GGA-PBE run on rock-salt scandium arsenide, ε_biax = +2% in the (001) plane, all other strains zero finished: density of states within about 0.2 eV of the Fermi energy = 0.136 states/eV per atom, E_strain = 10.47 meV per atom, half-trace of the in-plane stress tensor (compression negative) = 3.930 GPa